Computed values

[DFT (LDA)] rock-salt titanium nitride: electronic DOS in a window of about ±0.2 eV centered on the Fermi energy = 0.393 states/eV per atom, mean Fermi speed = 7.457 10⁵ m/s, arithmetic mean of the Voigt and Reuss shear moduli = 212.3 GPa, E_VRH = 522.2 GPa, stiffness matrix element C11 = 694.6 GPa, stiffness matrix element C12 = 135.8 GPa [experiment: shear modulus = 192 GPa (cubic), Young's modulus = 450 GPa (298 K), C11 = 631 GPa (cubic), C12 = 165 GPa (cubic)]
[DFT-PBEsol] SnGaFe₆ [P4/mmm], at 5 GPa: electronic DOS in a window of about ±0.2 eV centered on the Fermi energy = 0.544 states/eV per atom, spin polarisation near the Fermi level = -64.72 %, largest single-site spin moment (m_max) = 2.303 μ_B
[WC] SnBaSe₂Te, 2D sheet: electronic DOS in a window of about ±0.2 eV centered on the Fermi energy = 1.117 states/eV per atom
[DFT-PBEsol] NiPtW₂ [Pmmm]: electronic DOS in a window of about ±0.2 eV centered on the Fermi energy = 0.747 states/eV per atom, mean Fermi speed = 3.624 10⁵ m/s
[r²SCAN+D3(BJ)] Zn₂SrSb₂ [P3̄m1] (remark: doubtful): electronic DOS in a window of about ±0.2 eV centered on the Fermi energy = 0.017 states/eV per atom
[r²SCAN+rVV10] WPI [P6̄m2]: electronic DOS in a window of about ±0.2 eV centered on the Fermi energy = 0.654 states/eV per atom
[DFT-PBEsol] HfW2CN2 [P3m1], at 3 GPa: electronic DOS in a window of about ±0.2 eV centered on the Fermi energy = 0.428 states/eV per atom
[DFT (r2SCAN)] Nb₂HfCN₂ [P3m1], +2% biaxial strain in the (11-20) plane, other dimensions held: electronic DOS in a window of about ±0.2 eV centered on the Fermi energy = 0.440 states/eV per atom, energy difference ΔE with respect to the unstrained lattice = 18.27 meV per atom, average in-plane stress (σxx + σyy)/2 (tensile > 0) = 12.61 GPa
[DFT (LDA)] Ag2In [P63/mmc]: electronic DOS in a window of about ±0.2 eV centered on the Fermi energy = 0.264 states/eV per atom
[DFT (LDA)] AlAu₂Mn [Fm3̄m]: electronic DOS in a window of about ±0.2 eV centered on the Fermi energy = 0.396 states/eV per atom, mean Fermi speed = 7.802 10⁵ m/s, spin polarisation near the Fermi level = -22.70 %, largest single-site spin moment (m_max) = 3.617 μ_B
[DFT-PBE] NiCoFe [Imm2], +1.5% uniaxial strain along [010]: electronic DOS in a window of about ±0.2 eV centered on the Fermi energy = 0.998 states/eV per atom, mean Fermi speed = 2.704 10⁵ m/s, spin polarisation near the Fermi level = -66.86 %, largest single-site spin moment (m_max) = 2.314 μ_B
[DFT-PBE] AlB2-type YB2 [P6/mmm], -1.5% uniaxial strain along [1-100]: electronic DOS in a window of about ±0.2 eV centered on the Fermi energy = 0.324 states/eV per atom, mean Fermi speed = 6.089 10⁵ m/s
[DFT-PBEsol] NiPtIr₂ [Pmmm]: electronic DOS in a window of about ±0.2 eV centered on the Fermi energy = 1.283 states/eV per atom, mean Fermi speed = 3.010 10⁵ m/s
[DFT-PBEsol] RuMgO₃ [R3̄], on the lattice of MgFeO3: electronic DOS in a window of about ±0.2 eV centered on the Fermi energy = 0.764 states/eV per atom, spin polarisation near the Fermi level = 9.11 %, largest single-site spin moment (m_max) = 0.230 μ_B
[AM05] GeBiAsTe₄ [I4̄m2] (remark: doubtful): electronic DOS in a window of about ±0.2 eV centered on the Fermi energy = 0.317 states/eV per atom
[DFT (LDA)] HgSnSeTe [Pmm2]: electronic DOS in a window of about ±0.2 eV centered on the Fermi energy = 0.228 states/eV per atom, mean Fermi speed = 6.776 10⁵ m/s